| Compound | Symmetry | Case | Method | Remark | Result |
|---|---|---|---|---|---|
| BaSnTe | P6̄m2, hexagonal | - | r2SCAN | - | crystal density 5.796 g/cm3; mean nearest-neighbour distance 3.310 Å; cell parameter a 5.305 Å; unit-cell edge length c 4.509 Å; mean Sn-site bond distance (CN = 3) 3.063 Å |
| SrAc₂S₂H₄ | I4/mmm, tetragonal | - | r²SCAN+D3(BJ)-ATM | without LO-TO splitting | highest optical phonon frequency at Γ 1057 cm-1 |
| KInO₂ | P6₃/mmc, hexagonal | - | optPBE-vdW | - | polycrystalline shear modulus in the Voigt-Reuss-Hill approximation 46.98 GPa; polycrystalline Young's modulus (Hill) 119.7 GPa; single-crystal elastic constant C11 170.4 GPa; single-crystal elastic constant C12 67.78 GPa; single-crystal elastic constant C13 41.27 GPa |
| Ra₄AsP₃H₄ | R3m, rhombohedral | - | HSE06 | - | theoretical minimum direct energy gap 1.660 eV |
| BaCaPCl | R3m, rhombohedral | - | PBEsol | - | electron effective mass 0.48 m0 |
| Ta₃NbRh₄In₂ | Amm2, orthorhombic | +0.8% biaxial strain parallel to (010) | r2SCAN | - | lowest optical-branch frequency at the BZ center (negative for an imaginary mode) 58.98 cm-1 |
| BeHg3S4 | I-42m | +1% biaxial strain in the (001) plane, other dimensions held | evGW0@r²SCAN | - | theoretical minimum direct energy gap 1.324 eV |
| AgCuZnGeTe₄ | I4̄, tetragonal | -1.5% biaxial strain parallel to (001) | r2SCAN | - | theoretical E_gap 0.00 eV |
| MgTi5 | P-6m2 | - | r2SCAN | - | lowest optical-branch frequency at the BZ center (negative for an imaginary mode) 48.33 cm-1 |
| BaNiS₃ | P6₃/mmc, hexagonal | - | PBEsol | - | lowest optical-branch frequency at the BZ center (negative for an imaginary mode) 30.49 cm-1 |
| BaAuPb₃ | I4mm, tetragonal | - | r²SCAN+SOC | - | formation energy -0.49 eV atom⁻¹ |
| Sc₂AuAg | P4/mmm, tetragonal | - | MACE-MPA-0 (machine-learned potential) | - | lowest optical-branch frequency at the BZ center (negative for an imaginary mode) 66.28 cm-1 |